First-principles data

Mn8 Nb3 Zn1 (No. 8)
functional: r2SCAN
nearest neighbours (Mn–Mn): 2.39 Å
nearest neighbours (Nb–Mn): 2.78 Å
nearest neighbours (Mn–Zn): 2.79 Å

LaY2Ag2Al7 (R-3m)
functional: r2SCAN
nearest neighbours (Ag–Al): 2.72 Å
nearest neighbours (Al–Al): 2.73 Å
nearest neighbours (Y–Al): 3.19 Å
nearest neighbours (La–Ag): 3.23 Å

Cl6 Li2 Np1 (No. 136)
functional: r2SCAN
nearest neighbours (Li–Cl): 2.58 Å
nearest neighbours (Np–Cl): 2.61 Å

BaEuI2F2 (P4mm)
functional: r2SCAN+rVV10
nearest neighbours (Eu–F): 2.55 Å
nearest neighbours (Ba–F): 2.64 Å
nearest neighbours (Eu–I): 3.45 Å
nearest neighbours (Ba–I): 3.49 Å

As1 Br6 K1 Na2 (No. 146)
functional: r2SCAN+rVV10
nearest neighbours (As–Br): 2.63 Å
nearest neighbours (Na–Br): 2.89 Å
nearest neighbours (K–Br): 3.15 Å

As3 Ir4 La2 Zn1 (No. 115)
functional: r2SCAN
nearest neighbours (Ir–As): 2.42 Å
nearest neighbours (Ir–Zn): 2.50 Å
nearest neighbours (La–Ir): 3.22 Å

ordered Cs0.625K0.375Cl (No. 166)
functional: r2SCAN+rVV10
nearest neighbours (K–Cl): 3.20 Å
nearest neighbours (Cs–Cl): 3.34 Å

Ni1 O8 S2 (No. 146)
functional: r2SCAN+U
nearest neighbours (S–O): 1.45 Å
nearest neighbours (Ni–O): 2.02 Å

Ga2 Mg3 Rh1 (No. 71)
functional: r2SCAN
nearest neighbours (Rh–Ga): 2.52 Å
nearest neighbours (Mg–Rh): 2.73 Å
nearest neighbours (Mg–Ga): 2.79 Å

CH6Br3CaP (No. 1)
functional: r2SCAN+rVV10
nearest neighbours (C–H): 1.09 Å
nearest neighbours (P–H): 1.39 Å
nearest neighbours (H–Br): 2.56 Å
nearest neighbours (Ca–Br): 2.87 Å

C17H18FeO (No. 1)
functional: r2SCAN+rVV10
nearest neighbours (H–C): 1.08 Å
nearest neighbours (C–O): 1.22 Å
nearest neighbours (C–C): 1.34 Å
nearest neighbours (Fe–C): 2.02 Å

Be1 Ca1 O2 (No. 152)
functional: r2SCAN
nearest neighbours (Be–O): 1.61 Å
nearest neighbours (Ca–O): 2.35 Å

Au1 Cu1 Ti1 Zn1 (No. 216)
functional: r2SCAN
nearest neighbours (Cu–Zn): 2.67 Å
nearest neighbours (Ti–Au): 2.67 Å
nearest neighbours (Ti–Cu): 2.67 Å

NpH4I5 (P1)
functional: r2SCAN+rVV10
nearest neighbours (H–H): 0.75 Å
nearest neighbours (Np–H): 2.63 Å
nearest neighbours (I–I): 2.85 Å
nearest neighbours (Np–I): 2.95 Å

Tl2Y4Cu4S9 (C2/m)
functional: r2SCAN
nearest neighbours (Cu–S): 2.33 Å
nearest neighbours (Y–S): 2.68 Å
nearest neighbours (Tl–S): 3.15 Å

Br3 Li1 Tl2 (No. 62)
functional: r2SCAN+rVV10
nearest neighbours (Li–Br): 2.51 Å
nearest neighbours (Tl–Br): 3.21 Å

Ga3 Mg9 Sr1 (No. 12)
functional: r2SCAN
nearest neighbours (Mg–Ga): 2.86 Å
nearest neighbours (Mg–Mg): 2.96 Å
nearest neighbours (Sr–Mg): 3.53 Å

Fe2 Ge2 La1 (No. 139)
functional: r2SCAN
nearest neighbours (Fe–Ge): 2.48 Å
nearest neighbours (La–Ge): 3.18 Å

Mg3 Pd3 Zn2 (No. 71)
functional: r2SCAN
nearest neighbours (Pd–Zn): 2.63 Å
nearest neighbours (Mg–Pd): 2.71 Å

Bi1 Sn4 (No. 166)
functional: r2SCAN+rVV10
nearest neighbours (Sn–Sn): 3.28 Å
nearest neighbours (Sn–Bi): 3.43 Å

Au1 Ta4 (No. 69)
functional: r2SCAN
nearest neighbours (Ta–Ta): 2.83 Å
nearest neighbours (Ta–Au): 2.85 Å

Ca1 La1 Mn2 O6 (No. 11)
functional: r2SCAN+U
nearest neighbours (Mn–O): 1.93 Å
nearest neighbours (Ca–O): 2.38 Å
nearest neighbours (La–O): 2.46 Å

CaPd2Au10 (Fmmm)
functional: r2SCAN
nearest neighbours (Pd–Au): 2.71 Å
nearest neighbours (Au–Au): 2.75 Å
nearest neighbours (Ca–Au): 3.15 Å

Mg1 Mo1 O4 Sc1 (No. 74)
functional: r2SCAN+U
nearest neighbours (Mg–O): 2.00 Å
nearest neighbours (Sc–O): 2.11 Å
nearest neighbours (Mo–O): 2.14 Å